First-principles data

Compound, Method, Remark, Relative energy of the surface-bond-cleaving geometry versus the lowest-lying intact geometry [eV]
a 3-atom Ru cluster on monolayer 1T-PtSe2, r2SCAN+rVV10, "this method missed its lab check; reactions weren't searched for, so a lower one may exist", -3.39
"Pt_6 on O-terminated TiN(111), O filling every site of the next N layer", r2SCAN+rVV10, "an idealized termination; this method missed its lab check; reactions weren't searched for, so a lower one may exist", -1.82
a 6-atom Ti cluster on bare β-Mo2N(001), DFT (PBEsol), "the same calculation in r2SCAN+rVV10 missed its lab check; reactions weren't searched for, so a lower one may exist", -1.52
"6-atom Co cluster on the bare, p(2×2)-reconstructed Si(100) surface with buckled dimers", r2SCAN+rVV10, "this method missed its lab check; reactions weren't searched for, so a lower one may exist", -1.31
W_6 on clean tetragonal W2N(001) (β-Mo2N structure), DFT (PBEsol), "the surface is metastable, as it has a lower form; the same calculation in r2SCAN+rVV10 missed its lab check; reactions weren't searched for, so a lower one may exist", -4.21
Ta4 cluster adsorbed on the bare (100) surface of distorted cubic TaN, DFT (PBEsol), "a soft, vacancy-free slab, unlike the real crystal; the same calculation in r2SCAN+rVV10 missed its lab check; reactions weren't searched for, so a lower one may exist", -0.57
a 2-atom Mo cluster on α-cristobalite SiO2(101) with 4.9 Si-H per nm², r2SCAN+rVV10, "this method missed its lab check; reactions weren't searched for, so a lower one may exist", -1.80
a 4-atom Ta cluster on monolayer WS2, r2SCAN+rVV10, "this method missed its lab check; reactions weren't searched for, so a lower one may exist", -4.17
"Ir5/MoS2 monolayer, freestanding, with 1 in 16 top S atoms vacant", r2SCAN+rVV10, "this method missed its lab check; reactions weren't searched for, so a lower one may exist", -0.08
5-atom Co nanocluster on Ru(0001) with O occupying 25% of the hcp hollows in a (2×2) superstructure, r2SCAN+rVV10, "the slab's magnetism may be an artefact; this method missed its lab check; reactions weren't searched for, so a lower one may exist", -1.14